Task: estimate the MACE-MPA-0 (machine-learned potential) result for MgLa2Zn4Si3 in P-4m2.
Answer: Hill shear modulus 42.39 GPa, Young's modulus (Voigt–Reuss–Hill average) 106.7 GPa, C11 119.2 GPa, C12 44.77 GPa, C13 53.93 GPa and C33 117.6 GPa

Task: estimate the SevenNet-l3i5 (machine-learned potential) result for Zr4TaNb4V3N4 in I4mm.
Answer: Hill shear modulus 61.72 GPa, Young's modulus (Voigt–Reuss–Hill average) 166.5 GPa, maximum zone-centre phonon frequency ω_max of the modelled cell 586.8 1/cm, ΔH_mix relative to ZrTaNbN (P4mm) and ZrNbVN (P4mm) 21.92 meV atom⁻¹, VRH Poisson's ratio 0.349 and aggregate compressional wave velocity VP 5.803 km/s